DFT results

transition-state theory on ωB97M-V//r2SCAN+rVV10 predicts that the reaction Hf(NMe2)4 → HfC8H24N4(H)* (in which the surface's O-H bond parts, with what it took from the surface in brackets; Hf(NMe2)4 = tetrakis(dimethylamido)hafnium) at a full inhibitor layer of bis(dimethylamino)dimethylsilane (bound by SiMe2(NMe2)2 + H* → SiC4H12N* + C2H7N; 1.7 per nm²), less one molecule per cell, on amorphous HfO₂ with 6.7 OH/nm² (1.19 nm² cell, gas at 10 Pa) (remark: not checked against measurements; one patch of a glass that a learned potential made; other bonds change too; with estimated vibrations) has a log10 of the rate constant of the reaction from the adsorbed state in s⁻¹ (250 °C) of 9.8.
rev-vdW-DF2 gives the reaction chd* → cyclo[CH2CHCHCHCHCH]* + H* on Ru(0001) precovered with 9.8 O per nm² (1.02 nm² cell, chd: 1,3-cyclohexadiene) a C-H distance in the transition state (breaking bond) of 1.52 Å, a magnitude of the transition state's imaginary frequency (rigid slab) of 904 cm-1, a net Bader charge on the adsorbate in the transition state of 0.04 e and a zero-point correction to the forward barrier of -0.15 eV.
rev-vdW-DF2//r2SCAN+rVV10 gives the reaction Ta(NMe2)5 → Ta(NMe2)4* + NMe2* (Ta(NMe2)5 = pentakis(dimethylamido)tantalum) at a full inhibitor layer of acetylacetone (enol) (bound by Hacac → C5H7O2* + ½ H2; 2.7 per nm²), less one molecule per cell, on bare Cu(111) (1.48 nm² cell) (remark: not checked against measurements; the inhibitors move aside, over an unknown barrier) a reaction energy (from the separated reactants to the adsorbed products) of 0.94 eV.
a mean-field microkinetic model on rev-vdW-DF2 (worse than guessing on published processes) predicts that thermal ALD of molybdenum films on Mo(110) from MoBr₄, with SiH₄ as the second reactant (doses: 10 Pa for 2 s then 100 Pa for 10 s, with 5 s purges) (remark: this model missed its lab check; some by-products' volatility is assumed; rests on which adsorbates are assumed to crowd each other; the precursor may go on decomposing, so the real window may end far lower; the film may be impure; by-products leave only because the model's crowding weakens their binding) has a lowest temperature of the ALD window (scanned from 50 to 400 °C) of 300 °C and a highest temperature of the ALD window (scanned from 50 to 400 °C) of 400 °C.
a collision-limit estimate on CCSD(T)//PBE0-D3(BJ) with Lindemann falloff gives the gas-phase reaction CH3C(CH2)NH2 → CH3C(CH2)NH + H (remark: not checked against measurements) a log10 of an upper bound on the rate constant in s⁻¹ (300 °C, in 100 Pa of N2) of -17.3.
one-shot HSE06 on r2SCAN+rVV10 orbitals and geometries predicts that a free-standing (110) slab of tetragonal (P42/nmc) ZrO₂ with 6 cation layers (indexed on a 3.6 × 3.6 × 5.2 Å cell, with 2 NH3 taken up on each face per 26 Å² cell) (remark: not checked against measurements; it may have no barrier to the lower form; sensitive to the arrangement of H; only metastable) has a change in ionisation energy from the bare film (from the bulk band edge, mean of both faces) of -2.62 eV.
ωB97M-V//r2SCAN+rVV10 with a CCSD(T) cluster correction gives the etch step (*NH)3SiF + HF(g) + H2O(g) → (*NH)2SiF2 + *NH2 + H2O(g) (HF breaking the Si-N back bond, with H2O as the proton's relay; NH in place of three of the site's O neighbours) on hydroxylated α-cristobalite SiO₂(101) with 4.9 single silanols per nm² (1.63 nm² cell) (remark: not checked against measurements) a co-adsorption energy of both molecules before reaction (negative if bound) of -1.14 eV and a reaction energy (from the separated reactants to the adsorbed products, before desorption) of -1.00 eV.
RPBE gives the jump of one host Al atom into a neighboring Al vacancy in Al3Ti (I4/mmm) (2.71 Å jump with fractional vector -0.5, -0.5, 0, from the 4d Al site to an equivalent one, D022 structure) (remark: not checked against measurements) an energy barrier of 0.50 eV.
LAK on r2SCAN geometries gives an In atom (neighbours O at 2.12, 2.14, 2.18, 2.23, 2.31 and 2.32 Å; nearest metal Zn at 3.00 Å; 4.84 Å from the defect) at an O vacancy (charge +1; the missing O was bonded to 2 In and 2 Zn; nearest metals In at 2.0 Å, Zn at 2.3 Å, Zn at 2.5 Å, In at 2.7 Å and Zn at 3.2 Å) in amorphous In-Zn oxide (In:Zn = 1:2) (remark: not checked against measurements; a learned potential made the glass; it may ionize in a larger cell; the isotropic part lacks core polarization; this form is never the stable one in HSE06) an isotropic ¹¹⁵In hyperfine coupling of 55.5 MHz, a principal ¹¹⁵In hyperfine value (smallest in size) of 54.2 MHz, a principal ¹¹⁵In hyperfine value (middle in size) of 54.6 MHz and a principal ¹¹⁵In hyperfine value (largest in size) of 57.7 MHz.
DFT-HSE06 gives Be on Al's site in α-Al2O3 (R-3c) (in its lowest form at each charge) (remark: the supercell may bias an open shell's anisotropy; not checked against measurements) a transition level above the valence band top at a hydrostatic volume change of -1.5% (0/-1) of 1.163 eV, a transition level above the valence band top at a hydrostatic volume change of +1.5% (0/-1) of 1.198 eV, a transition level above the valence band top at -2% biaxial strain in the (001) plane (0/-1) of 1.121 eV, a transition level above the valence band top at +2% biaxial strain in the (001) plane (0/-1) of 1.052 eV, a transition level above the valence band top at -1% strain under uniaxial stress along [100] in the most favourable orientation (0/-1) of 1.177 eV and a transition level above the valence band top at +1% strain under uniaxial stress along [100] in the most favourable orientation (0/-1) of 1.166 eV.
RPBE//rev-vdW-DF2 gives dissociation of adsorbed C₂H₅ into CH₃CH* and H* on Si-terminated NbSi₂(101̄2) an activation barrier from the adsorbed reactant of 0.86 eV.
r2SCAN+rVV10 gives PH3 adsorbed on Si(100)-2×1:H, with a single H on every dimer atom (1.18 nm² cell) (remark: not checked against measurements) a molecular adsorption energy (negative if bound) of -0.20 eV.